First-principles data

Calculations on ordered Mg₀.₅Hg₀.₅Te in No. 115 with r²SCAN+rVV10 yield a mean phonon frequency ⟨ω⟩ for Mg atoms of 228 1/cm, a mean phonon frequency ⟨ω⟩ for Hg atoms of 58 1/cm and a mean phonon frequency ⟨ω⟩ for Te atoms of 101 1/cm.
With r²SCAN+rVV10, we obtain for Al2TeSe2 in I41md a mean phonon frequency ⟨ω⟩ for Al atoms of 301 1/cm, a mean phonon frequency ⟨ω⟩ for Te atoms of 89 1/cm and a mean phonon frequency ⟨ω⟩ for Se atoms of 153 1/cm.
Calculations on Ba2PCl in R-3m with r²SCAN+rVV10 yield a mean phonon frequency ⟨ω⟩ for Ba atoms of 84 1/cm, a mean phonon frequency ⟨ω⟩ for P atoms of 196 1/cm and a mean phonon frequency ⟨ω⟩ for Cl atoms of 112 1/cm.
Calculations on Cu2Sc2O5 in Pna21 with r2SCAN meta-GGA yield a mean phonon frequency ⟨ω⟩ for Cu atoms of 205 1/cm, a mean phonon frequency ⟨ω⟩ for Sc atoms of 265 1/cm and a mean phonon frequency ⟨ω⟩ for O atoms of 429 1/cm.
With r²SCAN+rVV10, we obtain for Cs2NiP2S6 in P21/c a mean phonon frequency ⟨ω⟩ for Cs atoms of 54 1/cm, a mean phonon frequency ⟨ω⟩ for Ni atoms of 145 1/cm, a mean phonon frequency ⟨ω⟩ for P atoms of 419 1/cm and a mean phonon frequency ⟨ω⟩ for S atoms of 233 1/cm.
With r2SCAN meta-GGA, we obtain for ordered inverse spinel magnesium gallate in No. 91 a mean phonon frequency ⟨ω⟩ for Mg atoms of 366 1/cm, a mean phonon frequency ⟨ω⟩ for Ga atoms of 246 1/cm and a mean phonon frequency ⟨ω⟩ for O atoms of 487 1/cm.
Calculations on AgSiF₆ in No. 2 with r2SCAN meta-GGA yield a mean phonon frequency ⟨ω⟩ for Ag atoms of 141 1/cm, a mean phonon frequency ⟨ω⟩ for Si atoms of 540 1/cm and a mean phonon frequency ⟨ω⟩ for F atoms of 353 1/cm.
Calculations on CrRhGeO₆ in No. 102 with r²SCAN+U yield a mean phonon frequency ⟨ω⟩ for Cr atoms of 325 1/cm, a mean phonon frequency ⟨ω⟩ for Rh atoms of 281 1/cm, a mean phonon frequency ⟨ω⟩ for Ge atoms of 254 1/cm and a mean phonon frequency ⟨ω⟩ for O atoms of 501 1/cm.
Calculations on SrHfTeO₆ in No. 163 with r2SCAN meta-GGA yield a mean phonon frequency ⟨ω⟩ for Sr atoms of 125 1/cm, a mean phonon frequency ⟨ω⟩ for Hf atoms of 155 1/cm, a mean phonon frequency ⟨ω⟩ for Te atoms of 258 1/cm and a mean phonon frequency ⟨ω⟩ for O atoms of 455 1/cm.
Calculations on Ba₂Te₃ in No. 2 with r²SCAN+rVV10 yield a mean phonon frequency ⟨ω⟩ for Ba atoms of 76 1/cm and a mean phonon frequency ⟨ω⟩ for Te atoms of 82 1/cm.
Calculations on BaNd₂In₂O₇ in No. 136 with r2SCAN meta-GGA yield a mean phonon frequency ⟨ω⟩ for Ba atoms of 93 1/cm, a mean phonon frequency ⟨ω⟩ for Nd atoms of 140 1/cm, a mean phonon frequency ⟨ω⟩ for In atoms of 187 1/cm and a mean phonon frequency ⟨ω⟩ for O atoms of 364 1/cm.
With r2SCAN meta-GGA, we obtain for Ti₃Ni₂₀B₆ in No. 225 a mean phonon frequency ⟨ω⟩ for Ti atoms of 217 1/cm, a mean phonon frequency ⟨ω⟩ for Ni atoms of 221 1/cm and a mean phonon frequency ⟨ω⟩ for B atoms of 507 1/cm.
Calculations on AsP₃ in No. 8 with r²SCAN+rVV10 yield an average phonon frequency ⟨ω⟩ of 253 1/cm, a first-moment Debye temperature of 485 K, a largest gap in the phonon spectrum of 105 1/cm, a ZPE of 47.0 meV/atom and a gravimetric heat capacity at constant volume (298 K) of 0.512 kJ/(kg K).
With r²SCAN+rVV10, we obtain for BaBAsS₄ in No. 62 a mean phonon frequency ⟨ω⟩ for Ba atoms of 81 1/cm, a mean phonon frequency ⟨ω⟩ for B atoms of 645 1/cm, a mean phonon frequency ⟨ω⟩ for As atoms of 164 1/cm and a mean phonon frequency ⟨ω⟩ for S atoms of 241 1/cm.
Calculations on cubic zirconium carbide with r2SCAN meta-GGA yield a mean phonon frequency ⟨ω⟩ for Zr atoms of 217 1/cm and a mean phonon frequency ⟨ω⟩ for C atoms of 527 1/cm.
With r2SCAN meta-GGA, we obtain for Mg₂Ta₂O₇ in No. 2 a mean phonon frequency ⟨ω⟩ for Mg atoms of 329 1/cm, a mean phonon frequency ⟨ω⟩ for Ta atoms of 183 1/cm and a mean phonon frequency ⟨ω⟩ for O atoms of 460 1/cm.
Calculations on CuGe2P3 in Imm2 with r2SCAN meta-GGA yield a mean phonon frequency ⟨ω⟩ for Cu atoms of 160 1/cm, a mean phonon frequency ⟨ω⟩ for Ge atoms of 191 1/cm and a mean phonon frequency ⟨ω⟩ for P atoms of 312 1/cm.
Calculations on BaIr₂O₆ in No. 162 with r2SCAN meta-GGA yield a mean phonon frequency ⟨ω⟩ for Ba atoms of 82 1/cm, a mean phonon frequency ⟨ω⟩ for Ir atoms of 192 1/cm and a mean phonon frequency ⟨ω⟩ for O atoms of 440 1/cm.
With r2SCAN meta-GGA, we obtain for BaRu(AsO4)2 in P-3 a mean phonon frequency ⟨ω⟩ for Ba atoms of 75 1/cm, a mean phonon frequency ⟨ω⟩ for Ru atoms of 264 1/cm, a mean phonon frequency ⟨ω⟩ for As atoms of 319 1/cm and a mean phonon frequency ⟨ω⟩ for O atoms of 446 1/cm.
Calculations on Ca₄AsNSe in No. 107 with r2SCAN meta-GGA yield a mean phonon frequency ⟨ω⟩ for Ca atoms of 178 1/cm, a mean phonon frequency ⟨ω⟩ for As atoms of 125 1/cm, a mean phonon frequency ⟨ω⟩ for N atoms of 419 1/cm and a mean phonon frequency ⟨ω⟩ for Se atoms of 104 1/cm.
Calculations on TbMgNi in No. 63 with r2SCAN meta-GGA yield a mean phonon frequency ⟨ω⟩ for Tb atoms of 94 1/cm, a mean phonon frequency ⟨ω⟩ for Mg atoms of 180 1/cm and a mean phonon frequency ⟨ω⟩ for Ni atoms of 135 1/cm.
With r²SCAN+rVV10, we obtain for TiS3 in P21/m a mean phonon frequency ⟨ω⟩ for Ti atoms of 259 1/cm and a mean phonon frequency ⟨ω⟩ for S atoms of 256 1/cm.
Calculations on half-Heusler DyPdBi with r2SCAN meta-GGA yield a mean phonon frequency ⟨ω⟩ for Dy atoms of 105 1/cm, a mean phonon frequency ⟨ω⟩ for Pd atoms of 116 1/cm and a mean phonon frequency ⟨ω⟩ for Bi atoms of 95 1/cm.
Calculations on La₂NTeF in No. 119 with r2SCAN meta-GGA yield a mean phonon frequency ⟨ω⟩ for La atoms of 123 1/cm, a mean phonon frequency ⟨ω⟩ for N atoms of 386 1/cm, a mean phonon frequency ⟨ω⟩ for Te atoms of 82 1/cm and a mean phonon frequency ⟨ω⟩ for F atoms of 314 1/cm.